With r2SCAN, for the best-conducting or the mean polarisation, we obtain for CaTa3O6 in Immm a ħω at interband Im ε = 1 (best-conducting or mean polarization) of 0.42 eV and a ħω_p of the lowest plasmon (most conductive polarisation or polarisation average) of 0.96 eV.
Calculations on Sn2WSe2 in P63/mmc with r2SCAN, for the best-conducting or the mean polarisation yield a ħω at interband Im ε = 1 (best-conducting or mean polarization) of 0.40 eV.
With r2SCAN, for the best-conducting or the mean polarisation, we obtain for Nb4N5 in I4/m a ħω at interband Im ε = 1 (best-conducting or mean polarization) of 0.61 eV.
With r2SCAN, for the best-conducting or the mean polarisation, we obtain for W4N8H7 in R3m a ħω at interband Im ε = 1 (best-conducting or mean polarization) of 0.77 eV.
With r2SCAN, for the best-conducting or the mean polarisation, we obtain for Mg3NbN3F in R3m a ħω at interband Im ε = 1 (best-conducting or mean polarization) of 0.87 eV.
With r2SCAN, for the best-conducting or the mean polarisation, we obtain for Ta3SeS8 in P21/m a ħω at interband Im ε = 1 (best-conducting or mean polarization) of 0.50 eV and a ħω_p of the lowest plasmon (most conductive polarisation or polarisation average) of 0.94 eV.
Calculations on KW3S3 in P63/m with r2SCAN, for the best-conducting or the mean polarisation yield a ħω at interband Im ε = 1 (best-conducting or mean polarization) of 2.35 eV and a ħω_p of the lowest plasmon (most conductive polarisation or polarisation average) of 0.96 eV.
Calculations on PdAlO2 in R-3m with r2SCAN, for the best-conducting or the mean polarisation yield a ħω at interband Im ε = 1 (best-conducting or mean polarization) of 0.54 eV.
Calculations on KY2S3 in P-3m1 with r2SCAN, for the best-conducting or the mean polarisation yield a ħω at interband Im ε = 1 (best-conducting or mean polarization) of 1.42 eV and a ħω_p of the lowest plasmon (most conductive polarisation or polarisation average) of 1.37 eV.
With r2SCAN+rVV10, for the best-conducting or the mean polarisation, we obtain for NaSc2ZrO2N2 in R-3m a ħω at interband Im ε = 1 (best-conducting or mean polarization) of 1.74 eV and a ħω_p of the lowest plasmon (most conductive polarisation or polarisation average) of 1.64 eV.
Calculations on Mg13GeO12 in R-3m with r2SCAN, for the best-conducting or the mean polarisation yield a ħω at interband Im ε = 1 (best-conducting or mean polarization) of 1.79 eV and a ħω_p of the lowest plasmon (most conductive polarisation or polarisation average) of 1.69 eV.
Calculations on Y2NCl2 in P-3m1 with r2SCAN+D4, for the best-conducting or the mean polarisation yield a ħω at interband Im ε = 1 (best-conducting or mean polarization) of 1.23 eV and a ħω_p of the lowest plasmon (most conductive polarisation or polarisation average) of 2.06 eV.
Calculations on In3SnO6 in R-3 with r2SCAN, for the best-conducting or the mean polarisation yield a ħω at interband Im ε = 1 (best-conducting or mean polarization) of 4.91 eV and a ħω_p of the lowest plasmon (most conductive polarisation or polarisation average) of 1.80 eV.
Calculations on K4Ba3Bi7O21 in P4/mmm with r2SCAN+rVV10, for the best-conducting or the mean polarisation yield a ħω at interband Im ε = 1 (best-conducting or mean polarization) of 1.89 eV and a ħω_p of the lowest plasmon (most conductive polarisation or polarisation average) of 1.55 eV.
With r2SCAN, for the best-conducting or the mean polarisation, we obtain for Y3N2S in P-3m1 a ħω at interband Im ε = 1 (best-conducting or mean polarization) of 0.69 eV and a ħω_p of the lowest plasmon (most conductive polarisation or polarisation average) of 1.91 eV.
Calculations on Mg3TiO4 in Pm-3m with r2SCAN, for the best-conducting or the mean polarisation yield a ħω at interband Im ε = 1 (best-conducting or mean polarization) of 6.55 eV and a ħω_p of the lowest plasmon (most conductive polarisation or polarisation average) of 2.25 eV.
With r2SCAN, for the best-conducting or the mean polarisation, we obtain for Ca2InTeO6 in P21/c a ħω at interband Im ε = 1 (best-conducting or mean polarization) of 2.15 eV and a ħω_p of the lowest plasmon (most conductive polarisation or polarisation average) of 1.30 eV.
With r2SCAN, for the best-conducting or the mean polarisation, we obtain for Sc3S4 in Cmmm a ħω at interband Im ε = 1 (best-conducting or mean polarization) of 2.65 eV and a ħω_p of the lowest plasmon (most conductive polarisation or polarisation average) of 1.40 eV.
Calculations on Ca3La2C10 in Immm with r2SCAN, for the best-conducting or the mean polarisation yield a ħω at interband Im ε = 1 (best-conducting or mean polarization) of 3.22 eV and a ħω_p of the lowest plasmon (most conductive polarisation or polarisation average) of 2.07 eV.
With r2SCAN, for the best-conducting or the mean polarisation, we obtain for tetragonal WSi2 in I4/mmm a ħω at interband Im ε = 1 (best-conducting or mean polarization) of 1.04 eV and a ħω_p of the lowest plasmon (most conductive polarisation or polarisation average) of 0.57 eV.
Calculations on TlCdO2 in P4/mmm with r2SCAN, for the best-conducting or the mean polarisation yield a ħω at interband Im ε = 1 (best-conducting or mean polarization) of 1.43 eV and a ħω_p of the lowest plasmon (most conductive polarisation or polarisation average) of 1.45 eV.
With r2SCAN, for the best-conducting or the mean polarisation, we obtain for Au2Al7N7 in P3m1 a ħω at interband Im ε = 1 (best-conducting or mean polarization) of 0.48 eV.
With r2SCAN, for the best-conducting or the mean polarisation, we obtain for La2Sc3O7 in C2/m a ħω at interband Im ε = 1 (best-conducting or mean polarization) of 5.21 eV and a ħω_p of the lowest plasmon (most conductive polarisation or polarisation average) of 1.64 eV.
With r2SCAN, for the best-conducting or the mean polarisation, we obtain for Tb2PS in R-3m a ħω at interband Im ε = 1 (best-conducting or mean polarization) of 0.56 eV and a ħω_p of the lowest plasmon (most conductive polarisation or polarisation average) of 1.85 eV.